DFT results

Task: estimate the r2SCAN meta-GGA result for hcp Re.
Answer: cohesive energy per atom 7.39 eV per atom
Experiment gives it a cohesive energy of 774 kJ/mol (0 K).

Task: estimate the optB88-vdW result for CoBr2 (P-3m1) (remark: in its own antiferromagnetic order).
Answer: magnetic moment per atom 0.00 Bohr magnetons per atom